Simulation summary

crystal	symmetry	system	method	band gap by G0W0 from HSE06 with spin-orbit coupling [eV]	splitting of the conduction edge between the spins by G0W0 from HSE06 with spin-orbit coupling [eV]	margin from the conduction edge up to the lowest empty d level by G0W0 from HSE06 with spin-orbit coupling [eV]
MnF2	#164	start: HSE06	spin-polarised G₀W₀@HSE06 (with PBE+U's spin-orbit coupling added)	6.94	0.62	2.77
rutile CoF2	-	start: HSE06	spin-polarised G₀W₀@HSE06 (with PBEsol+U's spin-orbit coupling added)	6.98	0.00	0.82
rock-salt MnSe	-	start: HSE06	spin-polarised G₀W₀@HSE06 (with PBE+U's spin-orbit coupling added)	2.59	0.00	0.44
AgNiF3	#167	start: HSE06	spin-polarised G₀W₀@HSE06 (with PBE+U's spin-orbit coupling added)	5.72	0.00	2.84